Simulation summary

Within LAK with a full core hole on r2SCAN geometries, an O atom (neighbours Zn at 1.98 Å (which has 4 O), Zn at 2.03 Å (4 O), In at 2.18 Å (6 O), In at 2.23 Å (6 O)) in amorphous In-Ga-Zn oxide (In:Ga:Zn = 2:1:2) (defect-free, quenched sample 2, 1 eV broadening, energy scale calibrated to ZnO's measured peak) (remark: not checked against measurements; a learned potential made the glass) is found to have a peak absorption cross section at the oxygen K edge (1st peak out of 2) of 0.99 Mb and an absolute height of the 2nd of 2 peaks in the oxygen K-edge absorption spectrum of 0.92 Mb.
Within r2SCAN ΔSCF on r2SCAN+rVV10 geometries, a Ga atom (in C2H5Ga; bonded to C, and to 2 O of the surface) of the adsorbed product of the step O-H* + O-GaEt2* → (O)2GaEt* + C2H6 (earlier: GaEt3 binds at O-H and loses Et as C2H6) on amorphous SiO2 surface with OH at an areal density of 4.1 nm⁻² (surface coverage 0.69 nm⁻²) (remark: not checked against measurements; one small patch, and a learned potential made the glass; the surface is metastable, as it has a lower form; the product may have lower forms) is found to have a core-level Ga 2p3/2 binding-energy shift (relative to Ga bonded to 3 C in gaseous GaEt3) of 1.55 eV, an initial-state part of the Ga 2p3/2 shift (relative to Ga bonded to 3 C in gaseous GaEt3) of 1.61 eV and a final-state (screening) part of the Ga 2p3/2 shift (relative to Ga bonded to 3 C in gaseous GaEt3) of -0.06 eV.
the gas-phase dissociative electron attachment e⁻ + Al(iPr)Cl2 → Al(iPr)Cl + Cl⁻ was studied in r2SCAN-D4//ωB97X-D3(BJ) (remark: not checked against measurements), where its thermodynamic threshold energy at 0 K equals 1.41 eV.
Within r2SCAN with semicore states, a Zn atom (bonded to 4 O at 1.92 to 2.00 Å) in amorphous multicomponent oxide with In, Ga and Zn cations in a mole ratio of 2:1:1 (defect-free, melt-quenched sample 1) (remark: such values missed their lab check; a learned potential made the glass) is found to have a C_Q (e²qQ/h) of ⁶⁷Zn of -14.8 MHz.
The (V_Al–Si_Al) defect complex in alpha-aluminium oxide (charge 0, spin 1, about C1 symmetry, nucleus: O with 3 Al at 1.87 to 1.94 Å, with the most spin, mean of 2 alike) was studied in r2SCAN on HSE06 geometries (remark: in a test radical the isotropic part was over 25% off the all-electron value), where its a_iso(¹⁷O) equals -45.7 MHz and its ¹⁷O axial hyperfine parameter b with A∥ = a + 2b equals -55.3 MHz.
the aqueous cleavage of the Si-N bond of Si(NH2)2F-NHSiH3 (a cluster model of silicon nitride) by acetic acid (with 3 extra explicit water molecules and 1 M etchant, via an associative route other than the lowest route identified) was studied in LC-ωPBE-D3(BJ)/SMD//B3LYP-D4 (remark: this method missed its lab check; ωB97M-V's Si-N barriers are far below those from measured etch rates), where its activation free energy at 25 °C (largest rise from the reactants or any earlier minimum) equals 52.5 kJ mol⁻¹.
TiF4 adsorbed on the bare (110) facet of Mo (0.89 intact molecules per nm²) was studied in r2SCAN+rVV10, where its shortest interfacial Ti-Mo bond, adsorbate Ti to substrate Mo equals 2.65 angstrom, its shortest interfacial F-Mo bond, adsorbate F to substrate Mo equals 2.10 angstrom and its largest change in d(Ti–F) from the free to the adsorbed molecule equals 0.206 angstrom.
the aqueous oxidation of the Si-H bond of Si(AsH2)(SiH3)(OH)-H (a cluster model of silicon with arsenic) by H2O2 (3 more waters included explicitly, 1 mol dm⁻³ etchant, oxidation proceeds stepwise) was studied in ωB97M-V/SMD//B3LYP-D4 (remark: this method missed its lab check), where its Gibbs energy change ΔG for forming the prereaction complex from the separated reactants at 25 °C equals 21.2 kJ mol⁻¹, its ΔG(INT) vs. separated reactants (adduct, 25 °C) equals 72.2 kJ mol⁻¹, its relative Gibbs energy of TS2 at 25 °C (forming H-O, breaking Si-H and O-O, transferring H, separated reactants = 0) equals 126.7 kJ mol⁻¹ and its Gibbs free energy of the product complex relative to the separated reactants at 25 °C equals -422.2 kJ mol⁻¹.
an O vacancy with added 2 F near the interface of orthorhombic Hf0.5Zr0.5O2(100) on amorphous SiO2 (orthorhombic Hf0.5Zr0.5O2 side, distance to interface 1 = 0.3 Å) was studied in DFT (r2SCAN) (remark: one site in one model; the same calculation in HSE06 missed its lab check), where its CTL (+1/0) relative to the o-Hf0.5Zr0.5O2 VBM equals 0.46 eV.
Within r2SCAN+rVV10, a free-standing (100) film of 6 cation layers cut from non-polar orthorhombic (Pbcn) HfO2 (indexed on a 4.9 × 5.7 × 5.2 Å cell, in-plane lattice relaxed, with areas as cut, bare) (remark: not checked against measurements; the k-mesh can miss a band edge) is found to have a depth of the bulk conduction band minimum below the mean vacuum level of the two faces of 2.95 eV.
The band of the bend of SiH bonded to two Ge and Si (2 modes per cell) at the reacting site after the step Si2H6(g) → Si2H5* + H* (at the two atoms of one dimer (bare Si and bare Si)) on clean Si0.25Ge0.75(001)-2×1 (slab model with a cell area of 2.5 nm²) was studied in DFT (PBEsol) (remark: the product may have lower forms), where its intensity-weighted average harmonic wavenumber equals 571 cm-1.
the gas-phase reaction Zr(iBu)(OMe)3 → Zr(OMe)3 + iBu was studied in a collision-limit estimate on ωB97M(2)//PBE0-D3(BJ) (remark: not checked against measurements), where its upper-bound log10 k(p→∞) at 200 °C, with k in s⁻¹ equals -11.0, its upper-bound log10 k(p→∞) at 300 °C, with k in s⁻¹ equals -5.5 and its upper-bound log10 k(p→∞) at 400 °C, with k in s⁻¹ equals -1.6.
A Zn atom (bonded to 3 O; to 4 O without the defect; 3.23 Å from the defect) at an O vacancy holding one H (charge -1; as H on metal; the missing O was bonded to 2 In and 1 Ga; nearest metals In at 1.4 Å, In at 2.1 Å, Ga at 2.7 Å, Ga at 3.2 Å and Zn at 3.2 Å) in amorphous InGaZnO4 with a low mass density of 5.53 g cm⁻³ was studied in LAK on r2SCAN geometries (remark: such values missed their lab check; a learned potential made the glass; it may ionize in a larger cell; metals trap two of the electrons, and in HSE06 such forms are almost never as stable as charge +1), where its C_Q (e²qQ/h) of ⁶⁷Zn equals 50.7 MHz.
gaseous Be(NMe2)2 was studied in PBE0-D3(BJ), where its total dipole moment equals 0.00 D, its highest occupied molecular orbital eigenvalue, ε_HOMO equals -6.06 eV, its calculated HOMO-LUMO energy gap equals 5.78 eV, its ZPE equals 436.4 kJ mol⁻¹, its standard molar entropy at 298 K equals 386 J/(mol K) and its strongest infrared absorption peak, harmonic wavenumber equals 2969 cm-1.
the gas-phase dissociative electron attachment e⁻ + AlCl3(NCMe) → AlCl3⁻ + MeCN (NCMe: acetonitrile) was studied in r2SCAN-D4//ωB97X-D3(BJ) (remark: not checked against measurements), where its thermodynamic threshold energy at 0 K equals -0.19 eV.
Within BEEF-vdW on rescaled rev-vdW-DF2 geometries, Si substituting for one Ir atom at a depth of 0.3 Å in Al/Ir-terminated IrAl(110) (remark: the same calculation in rev-vdW-DF2 missed its lab check on pure metals) is found to have a substitution energy E_sub (Si on the Ir site, elemental solid reference states) of 1.04 eV and an E_segr from a like site at 4.4 Å depth to this site (negative if exothermic) of -2.00 eV.